Q: What does r²SCAN+rVV10 give for tris(cyclopentadienyl)lanthanum adsorbed on amorphous HfO2 with 6.7 OH per nm² (1.19 nm² cell) (remark: not checked against measurements; one patch of a glass that a learned potential made)?
A: The energy change on adsorption of the intact molecule (negative if bound) is -1.62 eV.

Task: estimate the optB88-vdW//r²SCAN+rVV10 result for (2,4-dimethylpentadienyl)(ethylcyclopentadienyl)ruthenium adsorbed on a full inhibitor layer of acetylacetone (enol) (bound by Hacac → C5H7O2* + ½ H2; 2.7 per nm²) on bare Cu(111) (1.48 nm² cell) (remark: not checked against measurements).
Answer: energy change on adsorption of the intact molecule (negative if bound) -0.81 eV

Task: estimate the rev-vdW-DF2//r²SCAN+rVV10 result for bis(cyclopentadienyl)dimethylhafnium adsorbed on a full inhibitor layer of butanethiol (bound by BuSH → C4H9S* + ½ H2; 6.1 per nm²), less one molecule per cell, on bare W(110) (1.48 nm² cell) (remark: not checked against measurements; the reference layer relaxed to a lower form).
Answer: energy change on adsorption of the intact molecule (negative if bound) -0.52 eV

Q: What does ωB97M-V//r²SCAN+rVV10 give for MoOCl4 adsorbed on α-cristobalite SiO2(101) with 4.9 OCH3 per nm² (1.63 nm² cell) (remark: not checked against measurements)?
A: The energy change on adsorption of the intact molecule (negative if bound) is -0.81 eV.